First-principles data

AsSe (arsenic monoselenide) (space group #164); r²SCAN+rVV10; C_abs/V of a small sphere in water (400–700 nm) 6.0 μm²/μm³; C_abs/V of a small sphere in water (700–1350 nm) 1.6 μm²/μm³
Y-Ag-Zn compound Y2AgZn7 (space group #115); r²SCAN; C_abs/V of a small sphere in water (400–700 nm) 29 μm²/μm³; C_abs/V of a small sphere in water (700–1350 nm) 3.1 μm²/μm³
YSc2Al2 (space group Cmcm); r²SCAN; C_abs/V of a small sphere in water (400–700 nm) 14 μm²/μm³; C_abs/V of a small sphere in water (700–1350 nm) 3.8 μm²/μm³
Ni-Cu compound NiCu (space group #65); r²SCAN; C_abs/V of a small sphere in water (400–700 nm) 19 μm²/μm³; C_abs/V of a small sphere in water (700–1350 nm) 4.3 μm²/μm³
Hf-Ti-Zn-In compound HfTiZnIn (space group #99); r²SCAN; C_abs/V of a small sphere in water (400–700 nm) 16 μm²/μm³; C_abs/V of a small sphere in water (700–1350 nm) 5.8 μm²/μm³
Mg-Zn-Ga compound Mg4ZnGa2 (space group #166); r²SCAN; C_abs/V of a small sphere in water (400–700 nm) 8.1 μm²/μm³; C_abs/V of a small sphere in water (700–1350 nm) 3.9 μm²/μm³
Ba2NiSi3 (barium nickel silicide) (space group #189); r²SCAN; C_abs/V of a small sphere in water (400–700 nm) 14 μm²/μm³; C_abs/V of a small sphere in water (700–1350 nm) 8.2 μm²/μm³
CsCl-type BiTh; r²SCAN+rVV10; C_abs/V of a small sphere in water (400–700 nm) 8.5 μm²/μm³; C_abs/V of a small sphere in water (700–1350 nm) 4.0 μm²/μm³